Simulation summary

rock-salt TiN in Fm-3m, (110) surface, 7.4 Å thick film / DFT-PBEsol / work function: 3.1 eV; vs observed: TiN (Fm-3m): work function 3.74 eV (approximate value)
YAuPb in F-43m, (110) surface, 11.9 Å film / DFT-r2SCAN / work function: 3.9 eV
1T-TiSe2 in P-3m1, sheet, 3 layers / DFT-PBEsol / work function: 5.5 eV
TiAg in P4/nmm, (110) surface, 8.0 Å film / WC / work function: 3.6 eV
fluorite-type CuAl2, (111) surface, 6.6 Å thick film / DFT-PBEsol / work function: 4.3 eV
magnesium indium aluminum silicide MgInAl2Si2 in Pmn2_1, (100) surface, 4.0 Å thick film / DFT (LDA) / work function: 4.6 eV
HfSeTe, 2D form / DFT-PBEsol / work function: 4.8 eV
intermetallic CoCuSn2 in P-3m1, (10-10) surface, 13.8 Å thick film / DFT-PBEsol / work function: 4.3 eV
intermetallic ReRh, (110)-cut slab, slab thickness ca. 10 Å, Miller indices {100} in the underlying cubic lattice, Pt substitution at the outermost Rh positions / PW91 / work function: 5.1 eV
β-Co, (001) surface, 12.1 Å thick film / vdW-DF-cx / work function: 4.5 eV; vs observed: Co (fcc, Fm-3m): work function 5 eV
TaAs in P-6m2, (11-20) surface, 11.8 Å film / MS2 / work function: 4.3 eV
1T-NbS2 in P-3m1, sheet, 5 layers / DFT-r2SCAN / work function: 5.5 eV
iron platinum silicide FePtSi4 in R-3m, (11-20) surface, 7.6 Å thick film / DFT-PBE (remark: doubtful) / work function: 4.8 eV
Mn2P2S3Te3 in Cm, sheet, 2 layers / rev-vdW-DF2 (remark: doubtful) / work function: 5.1 eV
TiNiGe2, (110) film, about 10 Å thick (on the ordered crystal's own axes), with Pt for the outermost Ni / DFT-PBE / work function: 4.5 eV
HfTiSi2, (100) film, about 7 Å thick (on the ordered crystal's own axes), with Nb for the outermost Ti / DFT-PBEsol / work function: 4.0 eV
manganese tin germanide MnSnGe in P4/nmm, (100) surface, 10.8 Å thick film / DFT (LDA) (remark: not the ground state) / work function: 4.6 eV
ordered W0.75Mo0.25Si2 in Cmmm, (010) surface, 3.9 Å thick film / DFT-r2SCAN / work function: 4.5 eV
intermetallic Li2Ga in Cmcm, (010) surface, 9.4 Å thick film / DFT-PBEsol / work function: 3.6 eV
intermetallic CaLi2 in I4/mmm, (100) surface, 17.1 Å thick film / DFT-PBE / work function: 2.9 eV
silver oxide AgO in I4_1/a, (001) surface, 4.6 Å thick film / LAK / work function: 5.6 eV
BP, (110)-cut slab, thickness ~10 Å, Sb replacing the outermost P atoms / DFT-PBEsol / work function: 4.1 eV
rock-salt LuSe, (110) surface, 15.9 Å thick film / PBE+D4 / work function: 3.4 eV
molybdenum boride MoB4 in Immm, (110) surface, 10.1 Å thick film / DFT-r2SCAN / work function: 5.1 eV